Computed values

PBEsol predicts that Li2HgSiSe4 (space group Pmn21, no. 31) (remark: doubtful) has a hole mass (harmonic mean over directions) of 0.732 m_e.

HSE12 gives Sc2Zr2O7 (space group C2/m, no. 12) (remark: doubtful) a hole mass (harmonic mean over directions) of 2.559 m_e.

PBEsol+D3(BJ) predicts that NaHClBr (space group Cm, no. 8) has a hole mass (harmonic mean over directions) of 1.819 m_e.

HSE06 gives Sr2TeH2 (space group C2/m) (remark: doubtful) a hole mass (harmonic mean over directions) of 0.631 m_e.

SCAN+rVV10 predicts that ordered Ga0.4Al0.6P0.2As0.8 (space group R3m, no. 160) has a hole mass (harmonic mean over directions) of 0.219 m_e.

optB88-vdW gives lithium persulfide (space group Fmmm, no. 69) a hole mass (harmonic mean over directions) of 0.855 m_e.

HSE06+D3(BJ) gives a two-dimensional (2D) nanosheet of Ca2HgBr6 (space group C2/m, no. 12) (N = 3 layers) (remark: doubtful) a hole mass (harmonic mean over directions) of 0.828 m_e.

PBEsol gives CaGa2B2O7 (space group R-3c, no. 167) (remark: doubtful) a hole mass (harmonic mean over directions) of 8.315 m_e.

PBEsol gives Ag2ZnSiO4 (space group I-4, no. 82) (remark: doubtful: the gap is so narrow that the bands may be inverted) a hole mass (harmonic mean over directions) of 2.054 m_e.

r2SCAN gives Pb4SnSe2Te3 (space group Cm) a hole mass (harmonic mean over directions) of 0.182 m_e.

TASK gives MgNbRuAl (space group F-43m, no. 216) (remark: doubtful) a hole mass (harmonic mean over directions) of 0.321 m_e.

rev-vdW-DF2 predicts that InSbSe (space group Cm, no. 8) has a hole mass (harmonic mean over directions) of 0.455 m_e.

OFR2 gives SrS6 (space group C2/c, no. 15) a hole mass (harmonic mean over directions) of 0.793 m_e.

r2SCAN+D3(BJ) gives a two-dimensional (2D) nanosheet of Hf2ZrSe6 (space group C2/m, no. 12) (1-layer) a hole mass (harmonic mean over directions) of 0.196 m_e.

MS2 predicts that AgGaSeSO8 (space group Cm, no. 8) (remark: doubtful) has a hole mass (harmonic mean over directions) of 4.006 m_e.

PBEsol predicts that Sr2UNiO6 (space group Fm-3m) (remark: doubtful) has a hole mass (harmonic mean over directions) of 2.139 m_e and a largest spin moment on one atom of 1.429 μB.

rVV10 predicts that a two-dimensional (2D) nanosheet of MgCd2Cl6 (space group C2/m, no. 12) (1-layer) (remark: doubtful) has a hole mass (harmonic mean over directions) of 1.135 m_e.

GAM gives CaIn2Te3S (space group C2) a hole mass (harmonic mean over directions) of 0.581 m_e.

PBEsol predicts that K2MgZrSe2S2 (space group P2/m, no. 10) (remark: doubtful) has a hole mass (harmonic mean over directions) of 0.647 m_e.

PBEsol predicts that ordered Mg0.5Zn0.25Hg0.25Se0.5Te0.5 (space group Amm2, no. 38) has a hole mass (harmonic mean over directions) of 0.219 m_e, a shear modulus (Hill average) of 15.31 GPa, a Young's modulus (Hill average) of 41.27 GPa, a highest zone-centre vibration of the computed cell of 284.8 cm⁻¹, an energy of mixing from Zn3HgSe2Te2 and Mg3HgSe2Te2 in the Amm2 structure of 10.89 meV/atom and a Poisson's ratio (Hill average) of 0.348.

optB88-vdW predicts that InAlGaP2As (space group C2) has a hole mass (harmonic mean over directions) of 0.195 m_e.

r2SCAN+D3(BJ) predicts that AgNCS (space group P21/m) (remark: doubtful) has a hole mass (harmonic mean over directions) of 0.696 m_e.

LDA+U predicts that Rb2VF2Cl4 (space group C2/m, no. 12) (remark: doubtful) has a hole mass (harmonic mean over directions) of 3.986 m_e.

r2SCAN+D3(BJ) gives Te2SeO7 (space group Pmn21, no. 31) a hole mass (harmonic mean over directions) of 1.611 m_e.

r2SCAN predicts that SrPdO3 (space group Cmcm, no. 63) has a hole mass (harmonic mean over directions) of 2.143 m_e, a shear modulus (Hill average) of 76.93 GPa, a Young's modulus (Hill average) of 197.6 GPa, a Poisson's ratio (Hill average) of 0.284, a longitudinal speed of sound in a polycrystal of 6.254 km/s and a transverse speed of sound in a polycrystal of 3.434 km/s.

PBEsol gives MgZnHfO4 (space group Cm, no. 8) a hole mass (harmonic mean over directions) of 1.098 m_e and an energy of mixing from Zn2HfO4 and Mg2HfO4 in the C2/m structure of 3.559 meV/atom.

rSCAN gives BeZnTe2 (space group Pna21, no. 33) a hole mass (harmonic mean over directions) of 0.340 m_e.

AM05 gives a two-dimensional (2D) nanosheet of zirconium fluoride (space group Ccce, no. 68) (N = 2 layers) (remark: doubtful) a hole mass (harmonic mean over directions) of 4.499 m_e.

r2SCAN predicts that La2GdAl3F18 (space group Immm, no. 71) (remark: doubtful) has a hole mass (harmonic mean over directions) of 9.283 m_e.

LDA gives a two-dimensional (2D) nanosheet of VTe2H (space group R3m, no. 160) (N = 2 layers) a hole mass (harmonic mean over directions) of 0.305 m_e.

mBEEF predicts that K5AuP2 (space group R-3m, no. 166) (remark: doubtful) has a hole mass (harmonic mean over directions) of 2.772 m_e.

r2SCAN gives Sr2AsCl (space group R-3m, no. 166) a hole mass (harmonic mean over directions) of 0.713 m_e.